the gas-phase reaction TaCl4(NEt2) → TaHCl4 + EtN=CHMe by ωB97M-V//PBE0-D3(BJ) (remark: not checked against measurements) → heat of reaction at 298 K (ΔH, negative if exothermic) 191.8 kJ/mol, ΔG (298 K, 1 bar) 135 kJ/mol, ΔG (500 K, 1 bar) 94 kJ/mol, ΔG (700 K, 1 bar) 53 kJ/mol
intermediate in the aqueous cleavage of the Si-N bond of Si(NHSiH3)(NH2)2-NH2 (a cluster model of silicon nitride) by HF, 3 further explicit waters, etchant at 1 mol/L, associative path; at this point: adduct by B3LYP-D4/C-PCM → interatomic distance r(Si-N) for the bond to the departing group 2.004 Å, interatomic distance between Si and F in the new bond 1.727 Å, angle of the new bond relative to the bond to the leaving group 179 °
ZrGa2 (Cmmm), r2SCAN structure, axes a < c < b by HSE06 + Boltzmann transport with a constant mean free path (remark: the same calculation in r2SCAN missed its lab check; a component's sign depends on the scattering that is assumed) → ordinary Hall coefficient R$_0$ at 295 K in a weak field parallel to a (negative for electron-like carriers) 1.63 ×10⁻¹⁰ m³/C, ordinary R$_H$ (B ∥ b, B → 0, 295 K) 7.11 ×10⁻¹⁰ m³/C, ordinary Hall resistivity per unit field ρ$_H$/B at 295 K for weak B along c (negative for electron-like conduction) 3.66 ×10⁻¹⁰ m³/C, direction-averaged initial slope dρ_H/dB of the ordinary Hall resistivity at 295 K (negative if electron-like) 4.13 ×10⁻¹⁰ m³/C
V_O near the a-Al$_2$O$_3$/a-InGaZnO$_4$ interface, site with 2 Al and 2 In neighbors in amorphous Al$_2$O$_3$, 0.4 Å away from interface 2 by TASK (remark: one site in one model; a metastable level in HSE06; the same calculation in HSE06 missed its lab check) → ε(+1/0) − E$_{VBM}$, a-InGaZnO$_4$ 1.83 eV
gas-phase silylation reaction WF$_6$ + Si$_2$Cl$_6$ → W(SiCl$_3$)F$_5$ + SiCl$_3$F by r2SCAN-D4//ωB97X-D3(BJ) (remark: not checked against measurements) → heat of reaction ΔH at 298 K 36.7 kJ/mol
Ti(CH3CH(CH3)OH)(CH3CH(CH3)O)2(NH2) adsorbed on N/Ti-terminated TiN(100) by rev-vdW-DF2 → net adsorbate charge (Bader partitioning of the electron density) -0.20 e, work-function difference between the surface with and without the adsorbate, one adsorbate per 1.34 nm² -0.90 eV, highest adsorbate normal-mode frequency (harmonic approximation) 3455 cm-1
gas-phase dissociative ionization e⁻ + InMe(hfac) → InMe⁺ + hfac + 2 e⁻, hfac: hexafluoroacetylacetonato by ωB97M-V//ωB97X-D3(BJ) (remark: not checked against measurements) → thermochemical threshold at 0 K 10.11 eV
O interstitial in amorphous In-Zn-O (In:Zn = 1:1), charge -2, as an oxide ion, with O bonded to Zn at 1.95 Å, In at 2.13 Å, In at 2.21 Å, Zn at 2.38 Å by r2SCAN (remark: a learned potential made the glass) → highest local vibrational mode frequency of the defect (harmonic, frozen host) 515 cm-1, net Bader charge of that oxygen atom -1.30 e